Relaxed structures from a DFT study of these cases:
- the reaction Ga* + N2H4(g) → Ga(N2H4)* at a top Ga atom (originally bonded to 5 F) on GaF3(01-12) at its fivefold site
- the reaction Ga(N2H4)* + 3 F* → Ga vacancy + GaF3(N2H4)(g) at a top Ga atom (originally bonded to 5 F) on GaF3(01-12) at its fivefold site
- the reaction Ga* + 3 F* → Ga vacancy + GaF3(g) at a top Ga atom (originally bonded to 5 F) on GaF3(01-12) at its fivefold site
- the reaction Ga* + 3 F* + N2H4(g) → Ga vacancy + GaF3(N2H4)(g) at a top Ga atom (originally bonded to 5 F) on GaF3(01-12) at its fivefold site
- the vacancy left by removing a top Ga atom (originally bonded to 5 F) and 3 F on GaF3(01-12) at its fivefold site
- the etch reaction GaF3(s) + N2H4(g) → GaF3(N2H4)(g) of bulk GaF3 (R-3c)
- a top Ga atom (originally bonded to 5 F) carrying 1 N2H4 on GaF3(01-12) at its fivefold site

They can include metastable forms and reference structures, such as a clean host or a free molecule. Learned potentials proposed many of the starting structures, and made any amorphous part.

A slab (F144Ga48H4N2), relaxed in r2SCAN+rVV10 with the first 56 atoms held:
198
Lattice="14.2072 0 0 0.9766 14.1736 0 0 0 30" pbc="T T F"
F 6.819 0.623 6
F 13.922 0.623 6
F 3.511 4.167 6.001
F 10.614 4.166 6
F 7.306 7.71 6
F 14.411 7.71 6
F 3.999 11.253 6
F 11.103 11.253 6
F 2.131 0.551 7.268
F 9.235 0.551 7.268
F 4.355 1.89 7.332
F 11.459 1.89 7.331
F 5.927 4.095 7.269
F 13.031 4.095 7.268
F 1.047 5.433 7.332
F 8.151 5.433 7.331
F 2.62 7.638 7.269
F 9.723 7.638 7.268
F 4.843 8.977 7.332
F 11.947 8.977 7.331
F 6.415 11.182 7.269
F 13.519 11.181 7.269
F 1.536 12.52 7.332
F 8.639 12.52 7.331
Ga 0.254 0.226 7.605
Ga 7.357 0.226 7.605
Ga 4.05 3.77 7.606
Ga 11.153 3.77 7.605
Ga 0.742 7.313 7.606
Ga 7.846 7.313 7.605
Ga 4.538 10.857 7.606
Ga 11.642 10.857 7.605
Ga 3.792 0.278 8.02
Ga 10.896 0.278 8.02
Ga 0.484 3.821 8.02
Ga 7.588 3.821 8.02
Ga 4.28 7.365 8.02
Ga 11.384 7.365 8.02
Ga 0.973 10.908 8.02
Ga 8.076 10.908 8.02
F 7.137 2.047 8.249
F 14.241 2.047 8.249
F 2.252 3.317 8.225
F 9.355 3.317 8.225
F 3.829 5.591 8.25
F 10.933 5.591 8.249
F 6.048 6.86 8.226
F 13.151 6.86 8.225
F 7.626 9.134 8.249
F 14.729 9.134 8.25
F 2.74 10.403 8.226
F 9.844 10.403 8.225
F 4.318 12.678 8.249
F 11.421 12.678 8.249
F 6.536 13.947 8.225
F 13.639 13.947 8.225
F 4.578 3.438 9.46
F 11.672 3.446 9.465
F 1.232 7.021 9.508
F 8.375 6.992 9.464
F 5.064 10.533 9.463
F 12.161 10.537 9.467
F 1.75 14.071 9.462
F 8.855 14.079 9.466
F 3.416 0.877 9.71
F 10.519 0.879 9.71
F 7.218 4.424 9.71
F 14.312 4.415 9.707
F 3.92 7.974 9.707
F 11.027 7.972 9.711
F 7.701 11.512 9.709
F 14.801 11.499 9.711
F 2.465 4.413 10.849
F 6.271 7.979 10.849
F 2.95 11.51 10.845
F 5.767 0.884 10.859
F 12.868 0.888 10.859
F 1.012 2.229 10.856
F 8.117 2.245 10.875
F 9.567 4.432 10.864
F 4.836 5.775 10.856
F 11.912 5.788 10.871
F 13.377 7.982 10.944
F 1.503 9.318 10.933
F 8.607 9.335 10.874
F 10.048 11.524 10.856
F 5.295 12.87 10.876
F 12.397 12.877 10.875
Ga 0.465 0.462 11.212
Ga 7.571 0.47 11.217
Ga 4.27 4.009 11.207
Ga 11.373 4.013 11.217
Ga 8.067 7.557 11.216
Ga 4.749 11.091 11.215
Ga 11.853 11.1 11.219
Ga 0.974 7.539 11.319
Ga 4.023 0.469 11.477
Ga 11.126 0.476 11.48
Ga 0.72 4 11.467
Ga 7.823 4.02 11.479
Ga 4.53 7.55 11.467
Ga 11.621 7.565 11.479
Ga 1.203 11.099 11.475
Ga 8.308 11.107 11.477
F 2.214 0.051 11.828
F 9.317 0.057 11.83
F 3.738 2.299 11.836
F 10.831 2.303 11.838
F 6.017 3.594 11.828
F 13.115 3.583 11.826
F 0.418 5.806 11.849
F 7.531 5.848 11.839
F 2.749 7.083 11.805
F 9.808 7.145 11.827
F 4.237 9.378 11.845
F 11.31 9.397 11.838
F 6.501 10.685 11.826
F 13.597 10.692 11.836
F 0.906 12.934 11.827
F 8.014 12.935 11.841
F 0.092 1.096 12.986
F 7.2 1.108 12.988
F 3.9 4.645 12.974
F 11.009 4.645 12.99
F 7.711 8.198 12.993
F 4.383 11.73 12.985
F 11.468 11.746 12.984
F 0.716 8.074 13.116
F 4.56 0.125 13.234
F 11.659 0.134 13.239
F 1.251 3.594 13.213
F 8.359 3.68 13.237
F 5.127 7.204 13.206
F 12.097 7.214 13.237
F 1.772 10.828 13.217
F 8.843 10.767 13.237
F 2.474 1.036 14.44
F 1.591 5.883 14.389
F 3.046 8.132 14.365
F 6.749 11.671 14.437
F 13.842 11.718 14.429
F 9.572 1.03 14.458
F 4.875 2.433 14.453
F 11.95 2.439 14.468
F 13.381 4.54 14.503
F 6.274 4.576 14.452
F 8.642 5.992 14.474
F 5.368 9.538 14.528
F 12.418 9.545 14.484
F 2.041 13.089 14.518
F 9.133 13.077 14.475
F 10.067 8.121 14.554
Ga 0.671 0.712 14.676
Ga 7.771 0.701 14.678
Ga 4.476 4.228 14.657
Ga 11.568 4.236 14.681
Ga 8.259 7.787 14.688
Ga 4.949 11.339 14.677
Ga 12.05 11.341 14.67
Ga 1.273 7.702 14.922
Ga 0.999 4.204 15.046
Ga 4.775 7.762 15.039
Ga 4.276 0.683 15.085
Ga 11.375 0.681 15.096
Ga 8.074 4.223 15.094
Ga 11.887 7.757 15.093
Ga 1.435 11.324 15.063
Ga 8.548 11.317 15.089
F 13.676 7.241 15.277
F 0.927 9.531 15.295
F 6.128 0.246 15.374
F 13.235 0.26 15.377
F 7.61 2.375 15.436
F 2.851 3.747 15.369
F 9.92 3.776 15.37
F 4.298 5.907 15.413
F 11.386 5.9 15.445
F 6.613 7.336 15.388
F 8.088 9.467 15.435
F 3.309 10.88 15.375
F 10.404 10.892 15.38
F 4.793 13.011 15.439
F 11.887 13.011 15.445
F 0.525 2.378 15.455
F 3.919 1.26 16.689
F 11.028 1.256 16.701
F 0.724 4.78 16.694
F 7.717 4.794 16.699
F 4.368 8.234 16.693
F 11.683 8.291 16.747
F 1.089 11.796 16.711
F 8.17 11.881 16.692
N 1.677 7.4 16.853
H 1.543 6.401 17.048
H 2.655 7.629 17.064
H 14.101 7.887 17.616
H 0.976 9.096 17.645
N 0.863 8.104 17.836

A slab (F144Ga48H4N2), relaxed in r2SCAN+rVV10 with the first 56 atoms held:
198
Lattice="14.2072 0 0 0.9766 14.1736 0 0 0 30" pbc="T T F"
F 6.819 0.623 6
F 13.922 0.623 6
F 3.511 4.167 6.001
F 10.614 4.166 6
F 7.306 7.71 6
F 14.411 7.71 6
F 3.999 11.253 6
F 11.103 11.253 6
F 2.131 0.551 7.268
F 9.235 0.551 7.268
F 4.355 1.89 7.332
F 11.459 1.89 7.331
F 5.927 4.095 7.269
F 13.031 4.095 7.268
F 1.047 5.433 7.332
F 8.151 5.433 7.331
F 2.62 7.638 7.269
F 9.723 7.638 7.268
F 4.843 8.977 7.332
F 11.947 8.977 7.331
F 6.415 11.182 7.269
F 13.519 11.181 7.269
F 1.536 12.52 7.332
F 8.639 12.52 7.331
Ga 0.254 0.226 7.605
Ga 7.357 0.226 7.605
Ga 4.05 3.77 7.606
Ga 11.153 3.77 7.605
Ga 0.742 7.313 7.606
Ga 7.846 7.313 7.605
Ga 4.538 10.857 7.606
Ga 11.642 10.857 7.605
Ga 3.792 0.278 8.02
Ga 10.896 0.278 8.02
Ga 0.484 3.821 8.02
Ga 7.588 3.821 8.02
Ga 4.28 7.365 8.02
Ga 11.384 7.365 8.02
Ga 0.973 10.908 8.02
Ga 8.076 10.908 8.02
F 7.137 2.047 8.249
F 14.241 2.047 8.249
F 2.252 3.317 8.225
F 9.355 3.317 8.225
F 3.829 5.591 8.25
F 10.933 5.591 8.249
F 6.048 6.86 8.226
F 13.151 6.86 8.225
F 7.626 9.134 8.249
F 14.729 9.134 8.25
F 2.74 10.403 8.226
F 9.844 10.403 8.225
F 4.318 12.678 8.249
F 11.421 12.678 8.249
F 6.536 13.947 8.225
F 13.639 13.947 8.225
F 4.578 3.438 9.46
F 11.672 3.446 9.465
F 1.232 7.021 9.508
F 8.374 6.991 9.464
F 5.064 10.533 9.463
F 12.161 10.537 9.467
F 1.751 14.071 9.462
F 8.855 14.079 9.466
F 3.416 0.877 9.71
F 10.519 0.879 9.71
F 7.218 4.424 9.71
F 14.312 4.415 9.708
F 3.919 7.974 9.707
F 11.027 7.972 9.711
F 7.701 11.512 9.709
F 14.802 11.499 9.711
F 2.465 4.413 10.85
F 6.27 7.979 10.848
F 2.951 11.51 10.846
F 5.767 0.884 10.859
F 12.868 0.889 10.859
F 1.012 2.23 10.856
F 8.117 2.245 10.875
F 9.567 4.433 10.865
F 4.836 5.775 10.856
F 11.911 5.789 10.872
F 13.377 7.982 10.944
F 1.503 9.317 10.933
F 8.607 9.335 10.874
F 10.049 11.524 10.855
F 5.295 12.87 10.875
F 12.397 12.878 10.874
Ga 0.465 0.462 11.212
Ga 7.571 0.47 11.217
Ga 4.27 4.009 11.207
Ga 11.373 4.013 11.217
Ga 8.066 7.557 11.216
Ga 4.75 11.091 11.215
Ga 11.853 11.101 11.219
Ga 0.974 7.539 11.319
Ga 4.023 0.469 11.477
Ga 11.126 0.476 11.48
Ga 0.72 4 11.468
Ga 7.824 4.02 11.479
Ga 4.53 7.55 11.467
Ga 11.62 7.566 11.479
Ga 1.203 11.099 11.475
Ga 8.309 11.107 11.477
F 2.214 0.051 11.828
F 9.317 0.057 11.83
F 3.738 2.299 11.836
F 10.831 2.304 11.838
F 6.017 3.593 11.828
F 13.115 3.584 11.826
F 0.418 5.806 11.849
F 7.531 5.848 11.839
F 2.748 7.084 11.805
F 9.807 7.146 11.826
F 4.237 9.378 11.845
F 11.309 9.397 11.837
F 6.501 10.685 11.826
F 13.598 10.693 11.835
F 0.906 12.934 11.827
F 8.015 12.935 11.841
F 0.093 1.096 12.986
F 7.201 1.108 12.988
F 3.9 4.645 12.974
F 11.009 4.646 12.991
F 7.709 8.197 12.993
F 4.385 11.73 12.985
F 11.469 11.748 12.983
F 0.715 8.074 13.117
F 4.561 0.125 13.234
F 11.658 0.136 13.239
F 1.251 3.595 13.213
F 8.36 3.679 13.237
F 5.125 7.204 13.207
F 12.096 7.215 13.237
F 1.774 10.827 13.216
F 8.843 10.767 13.237
F 2.476 1.036 14.44
F 6.274 4.577 14.45
F 1.589 5.883 14.391
F 3.045 8.132 14.365
F 6.751 11.671 14.441
F 13.844 11.719 14.427
F 9.572 1.03 14.463
F 4.877 2.433 14.453
F 11.949 2.441 14.471
F 13.381 4.541 14.506
F 8.64 5.991 14.473
F 5.368 9.538 14.53
F 12.42 9.546 14.477
F 2.043 13.089 14.514
F 9.133 13.077 14.476
F 10.064 8.121 14.55
Ga 0.673 0.712 14.675
Ga 7.771 0.7 14.678
Ga 4.477 4.227 14.657
Ga 11.567 4.239 14.683
Ga 8.257 7.786 14.687
Ga 4.95 11.338 14.678
Ga 12.053 11.342 14.668
Ga 1.271 7.703 14.922
Ga 1 4.203 15.047
Ga 4.774 7.762 15.04
Ga 4.277 0.683 15.085
Ga 11.376 0.681 15.096
Ga 8.073 4.222 15.093
Ga 11.884 7.761 15.092
Ga 1.436 11.324 15.062
Ga 8.551 11.316 15.09
F 13.673 7.245 15.279
F 0.926 9.533 15.295
F 6.129 0.244 15.375
F 13.237 0.258 15.374
F 7.608 2.375 15.436
F 2.852 3.745 15.368
F 9.92 3.778 15.372
F 4.298 5.906 15.413
F 11.386 5.903 15.445
F 6.611 7.335 15.389
F 8.086 9.466 15.433
F 3.31 10.88 15.376
F 10.406 10.891 15.377
F 4.795 13.01 15.44
F 11.889 13.01 15.444
F 0.526 2.376 15.455
F 3.919 1.259 16.688
F 11.033 1.255 16.703
F 0.728 4.776 16.696
F 7.713 4.793 16.698
F 4.364 8.234 16.693
F 11.677 8.308 16.742
F 1.094 11.798 16.711
F 8.182 11.871 16.698
N 1.672 7.402 16.853
H 1.54 6.404 17.05
H 2.649 7.633 17.065
H 14.092 7.915 17.592
H 0.993 9.098 17.664
N 0.855 8.105 17.834

A slab (F144Ga48H4N2), relaxed in r2SCAN+rVV10 with the first 56 atoms held:
198
Lattice="14.2072 0 0 0.9766 14.1736 0 0 0 30" pbc="T T F"
F 6.819 0.623 6
F 13.922 0.623 6
F 3.511 4.167 6.001
F 10.614 4.166 6
F 7.306 7.71 6
F 14.411 7.71 6
F 3.999 11.253 6
F 11.103 11.253 6
F 2.131 0.551 7.268
F 9.235 0.551 7.268
F 4.355 1.89 7.332
F 11.459 1.89 7.331
F 5.927 4.095 7.269
F 13.031 4.095 7.268
F 1.047 5.433 7.332
F 8.151 5.433 7.331
F 2.62 7.638 7.269
F 9.723 7.638 7.268
F 4.843 8.977 7.332
F 11.947 8.977 7.331
F 6.415 11.182 7.269
F 13.519 11.181 7.269
F 1.536 12.52 7.332
F 8.639 12.52 7.331
Ga 0.254 0.226 7.605
Ga 7.357 0.226 7.605
Ga 4.05 3.77 7.606
Ga 11.153 3.77 7.605
Ga 0.742 7.313 7.606
Ga 7.846 7.313 7.605
Ga 4.538 10.857 7.606
Ga 11.642 10.857 7.605
Ga 3.792 0.278 8.02
Ga 10.896 0.278 8.02
Ga 0.484 3.821 8.02
Ga 7.588 3.821 8.02
Ga 4.28 7.365 8.02
Ga 11.384 7.365 8.02
Ga 0.973 10.908 8.02
Ga 8.076 10.908 8.02
F 7.137 2.047 8.249
F 14.241 2.047 8.249
F 2.252 3.317 8.225
F 9.355 3.317 8.225
F 3.829 5.591 8.25
F 10.933 5.591 8.249
F 6.048 6.86 8.226
F 13.151 6.86 8.225
F 7.626 9.134 8.249
F 14.729 9.134 8.25
F 2.74 10.403 8.226
F 9.844 10.403 8.225
F 4.318 12.678 8.249
F 11.421 12.678 8.249
F 6.536 13.947 8.225
F 13.639 13.947 8.225
F 4.576 3.439 9.461
F 11.673 3.446 9.464
F 1.229 7.024 9.514
F 8.377 6.991 9.462
F 5.064 10.532 9.463
F 12.161 10.536 9.467
F 1.753 14.069 9.459
F 8.853 14.079 9.466
F 3.417 0.878 9.71
F 10.517 0.88 9.709
F 7.214 4.423 9.709
F 14.314 4.42 9.707
F 3.915 7.975 9.705
F 11.036 7.968 9.715
F 7.7 11.512 9.709
F 14.801 11.497 9.711
F 2.465 4.415 10.849
F 6.27 7.977 10.841
F 2.95 11.509 10.843
F 5.766 0.886 10.861
F 12.867 0.887 10.851
F 1.015 2.232 10.853
F 8.114 2.245 10.875
F 9.564 4.43 10.858
F 4.834 5.775 10.856
F 11.917 5.787 10.876
F 1.501 9.314 10.944
F 8.608 9.334 10.871
F 10.048 11.523 10.854
F 5.294 12.872 10.873
F 12.396 12.877 10.873
F 13.382 7.982 10.957
Ga 0.464 0.463 11.207
Ga 7.57 0.47 11.218
Ga 4.268 4.009 11.21
Ga 11.371 4.012 11.216
Ga 8.068 7.557 11.213
Ga 4.749 11.092 11.213
Ga 11.852 11.099 11.219
Ga 0.975 7.539 11.333
Ga 4.022 0.47 11.478
Ga 11.126 0.476 11.478
Ga 0.719 4 11.466
Ga 7.822 4.02 11.478
Ga 4.531 7.552 11.461
Ga 11.625 7.563 11.489
Ga 1.202 11.1 11.474
Ga 8.308 11.107 11.477
F 2.213 0.053 11.826
F 9.317 0.057 11.83
F 3.736 2.3 11.838
F 10.831 2.303 11.837
F 6.013 3.596 11.829
F 13.116 3.577 11.817
F 7.532 5.848 11.837
F 2.751 7.085 11.813
F 9.811 7.141 11.823
F 4.237 9.379 11.842
F 11.311 9.395 11.84
F 6.5 10.686 11.825
F 13.596 10.693 11.835
F 0.906 12.935 11.823
F 8.014 12.935 11.84
F 0.425 5.804 11.862
F 0.092 1.104 12.974
F 7.201 1.107 12.989
F 3.892 4.648 12.982
F 10.994 4.643 12.984
F 7.703 8.196 12.984
F 4.383 11.735 12.981
F 11.467 11.747 12.981
F 0.721 8.056 13.144
F 4.559 0.127 13.236
F 11.659 0.139 13.237
F 1.27 3.617 13.214
F 8.353 3.678 13.236
F 5.124 7.199 13.201
F 12.127 7.211 13.243
F 1.771 10.815 13.212
F 8.84 10.768 13.236
F 2.475 1.036 14.445
F 13.372 4.557 14.413
F 3.046 8.126 14.385
F 6.753 11.674 14.448
F 13.844 11.729 14.419
F 9.574 1.03 14.464
F 4.848 2.438 14.463
F 11.955 2.443 14.482
F 6.263 4.563 14.455
F 1.583 5.9 14.499
F 8.646 5.987 14.472
F 10.071 8.117 14.474
F 5.376 9.541 14.487
F 12.431 9.548 14.476
F 2.057 13.083 14.451
F 9.131 13.077 14.48
Ga 0.672 0.693 14.657
Ga 7.772 0.7 14.679
Ga 4.459 4.232 14.666
Ga 11.568 4.242 14.675
Ga 8.274 7.787 14.673
Ga 4.952 11.338 14.67
Ga 12.054 11.341 14.665
Ga 0.959 4.19 15.043
Ga 1.271 7.715 14.961
Ga 4.794 7.772 15.024
Ga 4.272 0.679 15.091
Ga 11.379 0.678 15.097
Ga 8.07 4.222 15.092
Ga 11.881 7.766 15.094
Ga 1.438 11.342 15.05
Ga 8.555 11.313 15.093
F 0.909 9.564 15.313
F 6.126 0.249 15.373
F 13.239 0.236 15.359
F 0.511 2.356 15.424
F 7.609 2.374 15.438
F 2.828 3.784 15.403
F 9.919 3.782 15.366
F 4.323 5.918 15.424
F 11.401 5.902 15.445
F 6.626 7.335 15.371
F 13.677 7.285 15.355
F 8.102 9.46 15.432
F 3.314 10.867 15.367
F 10.408 10.889 15.37
F 4.788 13.007 15.439
F 11.885 13.009 15.442
F 11.041 1.243 16.708
F 3.918 1.253 16.696
F 0.519 4.667 16.681
F 7.71 4.793 16.697
F 4.429 8.286 16.677
F 11.538 8.332 16.709
F 1.138 11.894 16.68
F 8.184 11.866 16.701
N 1.752 7.739 16.924
H 2.487 8.446 17.008
H 0.936 8.125 17.398
H 1.667 5.819 17.483
H 3.179 6.482 17.483
N 2.213 6.637 17.748
